Simulation summary

formula  symmetry  case  theory  remark  result  experimental value
Cs₂PoBrCl₅  I4mm  (100)-plane biaxial strain: +1%  DD-r²SCANH  -  calculated band-gap energy 5.21 eV  -
HgAt  F-43m  on the lattice of AgAt  r²SCAN  -  mean nearest-neighbour (NN) spacing 2.928 angstrom; average distance from the Hg site to its 4 nearest neighbors 2.928 angstrom  -
ordered LaPtSb₀.₂₅As₀.₇₅  Imm2  -  GGA-PBEsol  -  electronic density of states near the Fermi level (within about 0.4 eV) 0.408 states/eV per atom; largest normal-mode wavenumber at the simulation cell's Brillouin-zone center 232.2 cm^-1  -
Zn₂Mg₂BeTe₅  R3m  -2.4% uniaxial strain parallel to [11̄00]  DSH  -  calculated band-gap energy 3.02 eV  -
SeO2  P42/mbc  -  LDA  -  lowest ω_opt(Γ) (< 0 if imaginary) -68.00 cm^-1  -
Sc₂SSe₂  Immm  (001)-plane biaxial strain: +3%  r²SCAN0  -  calculated Eg^dir 3.152 eV  -
ZnFeLu₂O₆  R3̄  -  r²SCAN  doubtful  lowest ω_opt(Γ) (< 0 if imaginary) -40.87 cm^-1  -
Sb₃ScSe₂S₂Te₂  Cm  -  r²SCAN+D3(BJ)  -  effective mass of electrons 0.28 m_0  -
SnTe₂ (tin ditelluride)  R3̄m  fixed TiTe₂ cell  LDA  without LO-TO splitting  highest-frequency Γ mode without LO–TO splitting 152 cm^-1  -
AlGa₃PN₃  Pm  -  SG4  without LO-TO splitting  highest-frequency Γ mode without LO–TO splitting 626 cm^-1  -
Pt₂Mn  Immm  fixed VPt₂ cell  r²SCAN  -  mean nearest-neighbour (NN) spacing 2.701 angstrom; average distance from the Mn site to its 12 nearest neighbors 2.726 angstrom  -
Rb₂HOCl  P2₁/m  -  GGA-PBEsol  -  volume 23.5 Å³ per atom  -
GaSc₂  I4/mmm  -  PBEsol+SOC  -  calculated band-gap energy 0.00 eV  -
RbSnGaF6  P1  -  r²SCAN  doubtful  directional harmonic mean hole mass ⟨1/mh*⟩⁻¹ 2.416 m_0; isotropic shear modulus μ (Hill approximation) 13.95 GPa; isotropic Young's modulus in the Voigt–Reuss–Hill (VRH) scheme 34.62 GPa; VRH Poisson's ratio 0.241; longitudinal wave speed cL in a polycrystal 3.037 km/s  -
ordered GaP₀.₂As₀.₆Sb₀.₂  Imm2  fixed Al₅PAs₃Sb cell  r²SCAN0  -  calculated band-gap energy 1.91 eV  -
LaCu2Ga3  P6/mmm  -  GGA-PBEsol  -  enthalpy of formation -0.46 eV/atom  -
AuLi₄Cl₃  Pm3̄m  -  r²SCAN  -  calculated Eg^dir 4.133 eV  -
Pt3Se6S2  P1  -  MACE-MPA-0 (machine-learned potential)  -  isotropic shear modulus μ (Hill approximation) 34.47 GPa; isotropic Young's modulus in the Voigt–Reuss–Hill (VRH) scheme 86.61 GPa; largest normal-mode wavenumber at the simulation cell's Brillouin-zone center 300.4 cm^-1; VRH Poisson's ratio 0.256; longitudinal wave speed cL in a polycrystal 3.568 km/s; transverse acoustic velocity vT in polycrystalline form 2.042 km/s  -
CdC₂N₂Se₂  C2/c  -  DD-RSH-CAM  -  calculated band-gap energy 4.62 eV  -
In₂BaO₄  I4₁/amd  -  EV93  doubtful  directional harmonic mean hole mass ⟨1/mh*⟩⁻¹ 4.858 m_0  -
Sn₂Co₂Ni  P6̄m2  -  PET-OMat-S (machine-learned potential)  not the ground state  enthalpy of formation -0.01 eV/atom  -
W3MoS2Se6  Pmm2  -  HSE06+D3(BJ)  -  calculated band-gap energy 1.22 eV  -
Na₃VO₄ (trisodium vanadate)  I4̄2m  -  r²SCAN  -  calculated Eg^dir 4.509 eV  -
B4 magnesium selenide  -  -  BLYP  -  calculated Eg^dir 2.592 eV  MgSe (zinc blende, F-43m): band gap = 4.05 eV (300 K)
ordered Ge₂.₅Sn₁.₅C₃  Cm  -  WC  -  calculated band-gap energy 0.00 eV  -
VPd2  Immm  -  rev-vdW-DF2  -  electronic density of states near the Fermi level (within about 0.2 eV) 0.852 states/eV per atom; ⟨vF⟩ 3.957 10⁵ m/s  -
WZrN  P31m  fixed TiWN cell  LDA  -  electronic density of states near the Fermi level (within about 0.2 eV) 0.291 states/eV per atom  -
HfLuNO₂  I2₁2₁2₁  -  MACE-MPA-0 (machine-learned potential)  -  enthalpy of formation -2.95 eV/atom  -
RbCsHCl  R3m  (0001)-plane biaxial strain: +0.8%  GW (G₀W₀@PBE)  -  calculated Eg^dir 5.731 eV  -
ordered Ga₀.₆Al₀.₄As₀.₂Sb₀.₈  Imm2  +0.75% uniaxial strain parallel to [010]  HSE06  without LO-TO splitting  highest-frequency Γ mode without LO–TO splitting 348 cm^-1  -
ordered YSc₀.₅Al₀.₅N₂  Pmmm  -  LDA  doubtful: the gap is so narrow that the bands may be inverted  directional harmonic mean hole mass ⟨1/mh*⟩⁻¹ 0.275 m_0  -
ThK₂GeSeS₃  Pm  -  LAK  doubtful: it includes the strain energy of another functional's geometry  enthalpy of formation -1.50 eV/atom  -